First-principles data

When TiSn2Se6 [C2/m] is calculated with PBE+D3(BJ), the N(E) within ~0.2 eV of EF is 0.293 states/eV per atom.
When a film with its surfaces parallel to the (110) planes of WSi2 (about 11 Å thick, with Ta for the outermost W) is calculated with PBE, the N(E) within ~0.2 eV of EF is 0.528 states/eV per atom.
We ran PBE on the (001) surface of HfGe2 [Cmcm] (5.6 Å film) and found that its N(E) within ~0.2 eV of EF is 0.467 states/eV per atom.
When Ti2CN [R-3m] is calculated with PBE, the N(E) within ~0.2 eV of EF is 0.339 states/eV per atom and the mean magnitude of the group velocity on the Fermi surface is 5.873 10⁵ m/s.